DFT results

[BLYP] langbeinite-type Tl2Cd2(SO4)3: formation energy = -1.27 eV per atom
[HSE06] Na2CdGe2S6 (Cc, #9): formation energy = -0.78 eV per atom